First-principles data

Crystal & Space group & System & Method & Remark & Result \\
\hline
CaCu$_{5}$ & P6/mmm, #191 & at the r2SCAN equilibrium geometry & PBEsol + Boltzmann transport with a constant mean free path & not checked against measurements & Δρ$_{⊥}$/ρ$_{0}$ (orbital, averaged over three axes, Bλ = 100 T·nm) 3.1 %; Δρ$_{⊥}$/ρ$_{0}$ (orbital, averaged over three axes, Bλ = 1000 T·nm) 56 %; orbital Δρ$_{∥}$/ρ$_{0}$ averaged over three axes at Bℓ = 100 T·nm 1.5 %; orbital Δρ$_{∥}$/ρ$_{0}$ averaged over three axes at Bℓ = 1000 T·nm 23 % \\
isolated slab with 5 metal-atom layers built from bulk P21/c HfO$_{2}$ in the ($\bar{1}$11) orientation & - & with 5 adsorbed H$_{2}$O per face in a 44 Å² surface unit cell & r²SCAN on r²SCAN+rVV10 geometries & the same calculation in r2SCAN+rVV10 missed its lab check & surface energy σ (mean of both faces, relative to the crystal and free H2O at 0 K) -0.69 J/m^2; [E(slab + n H$_{2}$O) − E(bare slab) − n E(H$_{2}$O)]/n -1.061 eV \\
polar orthorhombic (Pca21) Hf0.5Zr0.5O2 with Sc on 12.5% of the cation sites and Nb on 12.5% of the cation sites & - & stress-free, one quasi-random Hf12Zr12Sc4Nb4O64 cell, uniform polarization reversal with the polar and spacer layers swapping roles & r²SCAN+rVV10 & not checked against measurements; another path to the same state is lower & transition-state energy for polarization switching, relative to the initial polar state 77.1 meV per formula unit \\
CaPb & P4/mmm & r2SCAN structure & r²SCAN + Boltzmann transport with a constant mean free path & not checked against measurements; the lattice has imaginary phonons at 295 K in one or more functionals & Δρ$_{⊥}$/ρ$_{0}$ (orbital, averaged over three axes, Bλ = 100 T·nm) 1.3 %; Δρ$_{⊥}$/ρ$_{0}$ (orbital, averaged over three axes, Bλ = 1000 T·nm) 28 %; orbital Δρ$_{∥}$/ρ$_{0}$ averaged over three axes at Bℓ = 100 T·nm 0.38 %; orbital Δρ$_{∥}$/ρ$_{0}$ averaged over three axes at Bℓ = 1000 T·nm 10 % \\
clean (110)-oriented RuAl surface & - & Cl atom (bonded to W) of intact adsorbed WOCl4, surface concentration Γ = 1.00 nm⁻² & r²SCAN ΔSCF on r²SCAN+rVV10 geometries & not checked against measurements; at best metastable, as a reacted form is lower & initial-state component of the Cl 2p3/2 binding energy shift with respect to Cl bound to W in gaseous WOCl$_{4}$, vacuum-referenced by adding the adsorbate-free surface's work function -1.36 eV \\
amorphous InGaZnO4 of low density (5.53 g/cm³) & - & Zn atom (bonded to 4 O; 2.51 Å from the defect) at interstitial H (charge +1; as a hydroxyl; nearest metals Zn at 2.5 Å, Zn at 2.5 Å, In at 2.8 Å, Zn at 3.4 Å and In at 3.5 Å) & LAK on r²SCAN geometries & such values missed their lab check; a learned potential made the glass; the sign means little, as η is near 1 & nuclear quadrupole coupling constant C_Q of ⁶⁷Zn 16.7 MHz \\
Ru(10$\bar{1}$5) with an adlayer of B atoms & - & simulation cell of 1.35 nm² in the surface plane & rev-vdW-DF2 & the surface itself rearranges & mean formation energy per adsorbate at 5.9 per nm², against BH$_{3}$(g) and H$_{2}$(g) -1.70 eV; mean formation energy per adsorbate at 8.9 per nm², against BH$_{3}$(g) and H$_{2}$(g) -1.70 eV; mean formation energy per adsorbate at 11.8 per nm², against BH$_{3}$(g) and H$_{2}$(g) -1.67 eV; mean formation energy per adsorbate at 14.8 per nm², against BH$_{3}$(g) and H$_{2}$(g) -1.56 eV; mean formation energy per adsorbate at 23.6 per nm², against BH$_{3}$(g) and H$_{2}$(g) -1.40 eV \\
Pt (111), bare & - & reaction [C6H6N]H* + Hf(NMe2)4 → [C6H6N]Hf(NMe2)3* + HNMe2 (Hf(NMe2)4 = tetrakis(dimethylamido)hafnium) at a full inhibitor layer of aniline (bound by aniline → aniline*; 1.8 per nm²), 1.67 nm² slab cell, gas phase at 10 Pa & transition-state theory on r²SCAN+rVV10 & not checked against measurements; with estimated vibrations & Arrhenius activation energy referenced to the adsorbed state at 250 °C 0.68 eV; log10 of the forward prefactor in s⁻¹ at 250 °C, with the adsorbed state as the initial state 13.1; log10(k/s⁻¹) from the adsorbed state at 250 °C 6.5; log10 of the back-reaction rate constant in s⁻¹ at 250 °C 3.6; Arrhenius activation energy for desorption of the gaseous product at 250 °C 1.06 eV; log10 of the pre-exponential factor for product desorption in s⁻¹ at 250 °C 17.5 \\